DFT results

When a surface Ta atom (bonded to 10 Ta, and to 2 C of the adsorbate; 0.1 Å above the adsorbate-free surface's top heavy atom; one of 3 alike) beside the adsorbed product of the step RuCp2 → Ru(C5H5)* + C5H5* on clean Ta(110) surface (θ = 0.81 nm⁻²) is calculated with PBEsol ΔSCF on r²SCAN+rVV10 geometries (remark: its lab check passed, but had no case like this; the product may have lower forms), the Ta 4f7/2 core-level binding energy relative to E_F (calibrated against one experimental peak) is 22.18 eV and the Ta 4f7/2 binding energy shift relative to the substrate peak is 0.61 eV.